First-principles data

Within r²SCAN with HSE06 band edges, nitrogen substituting for sulfur (N_{S}) in AgHg2GaS4 [I-42m, no. 121] (in the growth limit that most favours this defect) is found to have an energy of formation for net charge +3 with the electron chemical potential at the VBM of 3.19 eV, an energy of formation for net charge +2 with the electron chemical potential at the VBM of 3.26 eV, an energy of formation for net charge 0 with the electron chemical potential at the VBM of 3.78 eV and an energy of formation for net charge -1 with the electron chemical potential at the VBM of 4.28 eV. Within r²SCAN with HSE06 band edges, F on S's site in Ga4SnS7 [Pc] (site 2a at 0.36 0.42 0.69, in the growth that favours it most) (remark: further charges may be stable) is found to have an energy of formation for net charge +1 with the electron chemical potential at the VBM of -0.79 eV, an energy of formation for net charge 0 with the electron chemical potential at the VBM of 1.63 eV, an energy of formation for net charge -1 with the electron chemical potential at the VBM of 3.43 eV, an energy of formation for net charge -2 with the electron chemical potential at the VBM of 6.37 eV and an energy of formation for net charge -3 with the electron chemical potential at the VBM of 9.18 eV. A germanium vacancy defect (Vac_{Ge}) in PdGeO4 [C2/m, no. 12] (in equilibrium with the host's decomposition products) was studied in r²SCAN+rVV10 with HSE06 band edges, where its energy of formation for net charge -4 with the electron chemical potential at the VBM equals 15.32 eV. A beryllium vacancy defect (Vac_{Be}) in MgBeSn2P4 [I-4, no. 82] (in the growth limit that most favours this defect) was studied in r²SCAN with HSE06 band edges, where its energy of formation for net charge +4 with the electron chemical potential at the VBM equals 1.75 eV, its energy of formation for net charge +3 with the electron chemical potential at the VBM equals 1.42 eV, its energy of formation for net charge +2 with the electron chemical potential at the VBM equals 0.96 eV, its energy of formation for net charge +1 with the electron chemical potential at the VBM equals 1.34 eV, its energy of formation for net charge 0 with the electron chemical potential at the VBM equals 2.01 eV and its energy of formation for net charge -1 with the electron chemical potential at the VBM equals 3.34 eV.